| formula | space group | method | incompressibility [GPa] |
|---|---|---|---|
| ScSb2InO6 | R3 | DFT (PBEsol) | 43 |
| AgPdZr4 | Cmmm, No. 65 | HSE06 hybrid DFT | 118 |
| RhCu | P4mm | DFT (PBEsol) | 218 |
| W4CuGa | I422 | MACE-MPA-0 (machine-learned potential) | 298 |
| Ti2SiN | R3m, No. 160 | DFT (PBEsol) | 195 |
| Mo3TaTi2 | P3m1, No. 156 | DFT (PBEsol) | 205 |
| ordered AgGa0.5Al0.5O2 | Pnnm, No. 58 | PET-OMAD-S (machine-learned potential) | 155 |
| ZrSc2SrO6 | P-3m1, No. 164 | r2SCAN meta-GGA | 152 |
| ordered Y3MgAl0.5In1.5 | I4mm, No. 107 | PET-MAD-S 1.6 (machine-learned potential) | 53 |
| SnGe3S2Se2 | R3m | PET-OMat-S (machine-learned potential) | 34 |
| BaLi2SbP | I4mm, No. 107 | PET-MAD-S 1.6 (machine-learned potential) | 38 |
| ordered ScRhTe0.25S0.75 | P-43m, No. 215 | DFT (PBEsol) | 129 |
| CdScLaHg | F-43m, No. 216 | HSE06 hybrid DFT | 62 |
| V5Sn | Cmmm | DFT (PBEsol) | 182 |
| ordered Cd0.75Zn0.25S0.75Se0.25 | Pm, No. 6 | DFT (PBEsol) | 62 |
| VMo2ZrSi4 | Pmm2, No. 25 | DFT (PBEsol) | 176 |
| Sc2SnSe4 | R-3m, No. 166 | rVV10 | 39 |
| BaNb2O6 | C2/m | DFT (PBEsol) | 88 |
| TaTi2YO8 | I-4m2, No. 119 | MACE-MPA-0 (machine-learned potential) | 188 |
| Rb2PBr5 | I4mm | HISS | 10 |
| IrPt2Cu | Pmmm | DFT (PBEsol) | 278 |
| ordered Ga0.25In0.75As0.5P0.25Sb0.25 | Cm, No. 8 | DFT (PBEsol) | 56 |
| Al2FeMn | P4/mmm, No. 123 | DFT (PBEsol) | 168 |
| ordered Hf1.5Zr0.5In | P-3m1, No. 164 | PET-OMAD-S (machine-learned potential) | 105 |